First-principles data

## GaN, nearest-neighbor V_N–H_i pair, charge +1, spin 1/2, about Cs symmetry, nucleus: N with 4 Ga at 1.90 to 1.95 Å, 4.76 Å from the atom with the most spin
HSE06 results
remark: this charge is never the stable one
principal ¹⁴N hyperfine value (smallest in size): 7.48 MHz
principal ¹⁴N hyperfine value (middle in size): 7.48 MHz
principal ¹⁴N hyperfine value (largest in size): 11.4 MHz
core-polarization part of the isotropic ¹⁴N hyperfine coupling: -1.18 MHz

## β-Si3N4, Y_Si center, charge -2, spin 1/2, about Cs symmetry, nucleus: N with 3 Si at 1.71 to 1.76 Å, 3.25 Å from the atom with the most spin
HSE06 results
remark: this charge is never the stable one
principal ¹⁴N hyperfine value (smallest in size): 47.4 MHz
principal ¹⁴N hyperfine value (middle in size): 47.6 MHz
principal ¹⁴N hyperfine value (largest in size): 53.6 MHz
core-polarization part of the isotropic ¹⁴N hyperfine coupling: -0.92 MHz